Simulation summary

| crystal | symmetry | method | remark | E_form [eV per atom] |
|---|---|---|---|---|
| MgSnSi2O7 | C2 | PBEsol | doubtful: it includes the strain energy of another functional's geometry | -2.56 |